Calculated properties

| Formula | Case | Functional | Remark | E_ads of the unreacted molecule (negative = bound) [eV] | Reaction energy ΔE, separated reactants → separated products [eV] | E_rxn at the most stable site found (separated products vs. separated reactants) [eV] | Reaction energy from separated reactants to adsorbed products, before desorption [eV] | Desorption energy of the volatile product [eV] |
|---|---|---|---|---|---|---|---|---|
| hydroxylated α-cristobalite SiO₂(101) with 4.9 single silanols per nm² | reaction O-Co(iPr-amd)* + H2S → O-Co(SH)* + HiPr-amd (co-reactant's ligand exchange; following O-H* + Co(iPr-amd)2 → O-Co(iPr-amd)* + HiPr-amd; the grafted Co is bonded to one O and one OH of the surface; iPr-amd = N,N'-diisopropylacetamidinato), 1.63 nm² cell | r2SCAN+rVV10 | not checked against measurements; the reference surface isn't in its lowest form; the reference surface relaxed to a lower form | -0.50 | 0.32 | 0.25 | -0.96 | 1.28 |